Simulation summary

compound; space group; system; method; remark; IP [eV]
Cu2CoO3; Pmmn, No. 59; (100) facet, 3.8 Å film; DFT-PBE; not the ground state; 5.9
InGaPAs; Pm, No. 6; (010) facet, 6.1 Å film; DFT-PBE; -; 5.1
PbSnO2; I-4m2, No. 119; sheet, 1 layer; r2SCAN+rVV10; -; 5.0
LiNH2O3; P2_1/c, No. 14; sheet, 1 layer; PBEsol+D3(BJ); -; 6.2
MgZnO2; P3m1, No. 156; (11-20) facet, 9.8 Å film; PBE+D3(BJ); -; 5.7
tetragonal WO3; P4/ncc, No. 130; (100) facet, 5.2 Å film; DFT-r2SCAN; -; 8.7
GaAlP2; P3m1; (11-20) surface, 3.9 Å film; revPBE+D3; -; 5.8
InAlP2; P-4m2; (100) surface, 14.0 Å film; HSE06@PBE; -; 5.7
GaBN2; P3m1, No. 156; (11-20) facet, 4.3 Å film; DFT (LDA); -; 5.5
4H-Ge; P6_3/mmc, No. 194; (0001) facet, 6.7 Å film, hydrogen-capped; PW91; -; 4.7
ZnGePAs; R3m; (11-20) surface, 3.9 Å film; DFT (LDA); -; 5.6
wurtzite SiGe; -; (11-20) facet, 3.9 Å film, hydrogen-capped; DFT-r2SCAN; -; 5.7